Computed values

| compound | space group | case | theory | result |
|---|---|---|---|---|
| rock salt PPa | - | - | PBEsol | phonon-limited resistivity at 300 K along the best direction 8.34 μΩ cm; ratio of the highest to the lowest resistivity by direction 1.00; phonon-limited resistivity at 77 K by Ziman's formula 1.40 μΩ cm; rise of the phonon-limited resistivity with temperature at 300 K 0.37 % per K; Drude lifetime of the electrons at 300 K 55.3 fs; plasma energy in PBEsol 3.26 eV |
| Bi₂ClCsF₆ | Amm2 | - | HSE06 | theoretical band gap 5.87 eV |
| Cu₂IrPt₄Rh₂ | Immm | - | r²SCAN+rVV10 | net magnetic moment 0.00 μB per atom |
| KO₂Sc | R-3m | gap: G0W0 | the Bethe-Salpeter equation (on r²SCAN's bands, from G0W0's gap) | theoretical photon energy of the first bright exciton (counted from G0W0's gap) 5.95 eV |
| BiCaK | P4/nmm | - | r²SCAN with spin-orbit coupling | inversion energy by r2SCAN (negative if inverted) 1.17 eV |
| BaAlSi | P-6m2 | - | linear response in r²SCAN | electron-phonon coupling λ in r2SCAN 0.73 |
| Al₂B₂CuMo₂ | Cmmm | - | r2SCAN | density 6.72 g/cm³; cohesive energy 5.36 eV/atom; states at Fermi level 0.356 per eV per atom |
| KBF4 | P-421c | - | r2SCAN | theoretical band gap 8.89 eV |
| Y2ZnON2 | R-3m | temperature: 300 | Boltzmann equation in PET-MAD, on a structure that the potential relaxed and DFT didn't | mean lattice thermal conductivity at 300 K by the Boltzmann equation in a learned potential 7.35 W/(m K); lattice thermal conductivity in its best direction at 300 K by the Boltzmann equation in a learned potential 7.47 W/(m K); lattice thermal conductivity in its worst direction at 300 K by the Boltzmann equation in a learned potential 7.29 W/(m K); ratio of the best direction's lattice thermal conductivity to the worst's at 300 K by the Boltzmann equation in a learned potential 1.02; mean lattice thermal conductivity with one isotope of each element at 300 K by the Boltzmann equation in a learned potential 7.44 W/(m K); mean width of the phonons, as a share of their frequency, at 300 K by the Boltzmann equation in a learned potential 2.0 % |
| B1 yttrium bismuthide | - | - | PBEsol | phonon-limited resistivity at 300 K along the best direction 20.35 μΩ cm; ratio of the highest to the lowest resistivity by direction 1.00 |
| Sc2PdPt | P4/mmm | - | r2SCAN | share of sunlight that a flat surface absorbs 36 %; plasmonic quality −ε1/ε2 at 633 nm 0.94; reflectance at 633 nm 60 %; transmittance of daylight through a film 10 nm thick 56 %; contrast of the reflectance between polarisations at 633 nm 4 points; ratio of the second-greatest to the greatest of the three principal plasma energies 0.99 |
| InSn | R-3m | - | r2SCAN | formation energy 0.12 eV per atom |
| InNaO₄Si | Pnma | gap: G0W0 | the Bethe-Salpeter equation (on r²SCAN's bands, from G0W0's gap) | theoretical photon energy of the first bright exciton (counted from G0W0's gap) 5.69 eV |
| Cl₃KSc | P6₃/mmc | - | r²SCAN+rVV10 | density 2.48 g/cm³; energy above competing phases 46 meV/atom; cohesive energy 4.08 eV/atom; states at Fermi level 0.35 per eV per atom |
| AlInNa₂Te₄ | I-4 | - | r²SCAN+rVV10 | net magnetic moment 0.00 μB per atom |
| F₈Hg₂LiTa | C2/c | - | HSE06, of the electrons alone, at long wavelengths | birefringence 0.216; refractive index 1.537 |
| H₄KNa₃ | R-3m | - | r²SCAN+rVV10 | density 1.50 g/cm³; energy above competing phases 25 meV/atom; cohesive energy 1.99 eV/atom |
| Cl₄Cu₂Zn | I-42m | - | r²SCAN+rVV10 | volume 20.9 Å³ per atom |
| MoS₄Ta | P3m1 | - | rev-vdW-DF2 | volume 18.7 Å³ per atom |
| Nb₃S₄ | P6₃/m | - | r2SCAN | density 4.95 g/cm³; energy above competing phases -21 meV/atom; cohesive energy 5.75 eV/atom; states at Fermi level 0.48 per eV per atom |
| Bi₃La | Pm-3m | - | PBEsol with the coupling to phonons | Sommerfeld coefficient γ 9.62 mJ/(mol K²) |
| BaInTeF | P4/nmm | - | r²SCAN+rVV10 | formation energy -2.11 eV per atom |
| germanium difluoride (GeF₂) | Pnma | - | r2SCAN | shear modulus 10 GPa; Young's modulus 25 GPa |
| AsBiLaLi | P4/nmm | - | PBEsol | theoretical band gap 0.00 eV |